Simulation summary

## Co25Si9 (space group P-3, #147)
DFT-r2SCAN results
mean atoms-in-molecules (AIM) basin volume for Co: 10.8 Å3
mean atoms-in-molecules (AIM) basin volume for Si: 10.6 Å3

## SrCaPd4Sn2 (space group P-6m2, #187)
DFT-r2SCAN results
C_abs/V of a small sphere in water (400–700 nm): 33 μm²/μm³
C_abs/V of a small sphere in water (700–1350 nm): 7.8 μm²/μm³

## Y3Os4Si12 (space group Cmce)
DFT-r2SCAN results
Y 4d partial density of states at the Fermi level per eV per Y atom: 0.26
Os 5d partial density of states at the Fermi level per eV per Os atom: 0.24
Si 3p partial density of states at the Fermi level per eV per Si atom: 0.11

## Pr3Ni (space group Pnma, #62)
DFT-r2SCAN results
remark: metallic, and in good metals electrons carry most of the heat
B/G: 2.72
longitudinal speed of sound: 2.90 km s⁻¹
shear-wave speed c_s: 1.44 km s⁻¹
average sound velocity: 1.62 km s⁻¹
θ_D: 156 K
minimum phonon thermal conductivity: 0.34 W m-1 K-1

## BaSc2Bi2O (space group P4/mmm, #123)
r2SCAN+rVV10 results
bare plasma frequency ω_pl: 1.80 eV
RMS Fermi velocity: 4.66 ×10⁵ m/s
resistivity–mean free path product (ρλ): 74.7 ×10⁻¹⁶ Ω m²
minimum plasma frequency: 1.41 eV
largest principal value of ω_p: 2.39 eV
resistivity × MFP along the best axis: 52.6 ×10⁻¹⁶ Ω m²

## Nb2PdS5 (space group C2/m, #12)
DFT-r2SCAN results
stiffness coefficient c44: 23.0 GPa
stiffness coefficient c55: 1.2 GPa
stiffness coefficient c66: 33.2 GPa
stiffness coefficient c15: -1.4 GPa
stiffness coefficient c25: -0.4 GPa
stiffness coefficient c35: 2.7 GPa

## Ru2AlSn (space group P4/mmm, #123)
DFT-r2SCAN results
shortest Ru–Al bond length: 2.68 Å
shortest Ru–Sn bond length: 2.68 Å

## GdNpSe4 (space group Imm2, #44)
r2SCAN+rVV10 results
bare plasma frequency ω_pl: 1.61 eV
RMS Fermi velocity: 2.02 ×10⁵ m/s
resistivity–mean free path product (ρλ): 54.7 ×10⁻¹⁶ Ω m²
minimum plasma frequency: 0.69 eV
largest principal value of ω_p: 2.61 eV
resistivity × MFP along the best axis: 26.7 ×10⁻¹⁶ Ω m²

## Ba2ZnRhO6 (space group Fm-3m)
DFT-r2SCAN results
rigidity modulus: 64.4 GPa
Young's modulus E: 167 GPa
transverse contraction ratio: 0.30
density: 6.81 g/cc
incompressibility K: 137 GPa
elastic anisotropy (universal index): 0.46

## Ca4RuN4 (space group P-1, #2)
DFT-r2SCAN results
B/G: 1.95
longitudinal speed of sound: 6.57 km s⁻¹
shear-wave speed c_s: 3.63 km s⁻¹
average sound velocity: 4.04 km s⁻¹
θ_D: 486 K
minimum phonon thermal conductivity: 1.3 W m-1 K-1

## Nb4AuSiC2 (space group P-6m2, #187)
DFT-r2SCAN results
mean atoms-in-molecules (AIM) basin volume for Nb: 12.9 Å3
mean atoms-in-molecules (AIM) basin volume for Au: 23.3 Å3
mean atoms-in-molecules (AIM) basin volume for Si: 18.5 Å3
mean atoms-in-molecules (AIM) basin volume for C: 11.4 Å3

## Sc4CuC2Bi (space group P-6m2, #187)
DFT-r2SCAN results
magnetisation μ_0M: 0.069 T
spin polarisation at the Fermi level: 4 %

## Tl3CuTe2Se6 (space group C2/m, #12)
r2SCAN+rVV10 results
⟨q_Bader⟩(Tl): 0.51 e
⟨q_Bader⟩(Cu): 0.53 e
⟨q_Bader⟩(Te): 0.82 e
⟨q_Bader⟩(Se): -0.62 e

## CoFeCrO4 (space group Imma, #74)
r2SCAN+U results
bulk modulus: 200 GPa

## tetragonal strontium nickel molybdate
r2SCAN+U results
stiffness coefficient c16: -2.5 GPa

## BaCaAuZn (space group Amm2)
DFT-r2SCAN results
rigidity modulus: 11.3 GPa
Young's modulus E: 30.2 GPa
transverse contraction ratio: 0.33
density: 5.97 g/cc
incompressibility K: 29.0 GPa
elastic anisotropy (universal index): 1.2